PBEsol predicts that Al3PAs2 [Imm2] (-1.5% uniaxial strain along [010]) has a CBM effective mass of 0.31 m_0. r2SCAN predicts that MoO6W [P4/nmm] has a CBM effective mass of 0.26 m_0.